stibnite Sb2S3 in Pnma, -1.5% uniaxial strain along [001]
functional: r²SCAN+D3(BJ)
electron effective mass: 0.40 m_0

fcc Rn
functional: HSE06+D3
electron effective mass: 0.37 m_0

In4SiS4 in Cc, +2% uniaxial strain along [010]
functional: GGA-PBEsol
electron effective mass: 0.24 m_0

LiS in P63/mmc
functional: MS-PBEl
electron effective mass: 0.55 m_0

C4H4GaI3N2 in P-1, -3.6% biaxial strain in the (010) plane, other dimensions held
functional: r²SCAN+D4
remark: doubtful
electron effective mass: 4.18 m_0

BaSr2CaS4 in Cmmm, -2% biaxial strain in the (001) plane
functional: GGA-PBEsol
remark: doubtful
electron effective mass: 0.40 m_0

SrLu2HfO6 in R-3
functional: MS2
electron effective mass: 0.43 m_0

C4Cl3CoO4Ge in R3
functional: TASK
electron effective mass: 3.69 m_0